Simulation summary

Q: What does GLLB-SC give for AlGeTaO6 (space group P42nm, No. 102) (ε_[001] = +3%, uniaxial)?
A: The computed E_g^dir is 4.274 eV.